Calculated properties

| compound | space group | method | magnetization M [μB per atom] |
|---|---|---|---|
| RbClO4 | Pnma | r²SCAN+rVV10 | 0.00 |
| CsMo4N5 | P4/mmm | DFT (r2SCAN) | 0.00 |